We ran CHGNet 0.3.0 (machine-learned potential) on the (100) facet of MnP (space group Pnma) (7.7 Å film) and found that its E_surf is 1.26 J/m^2.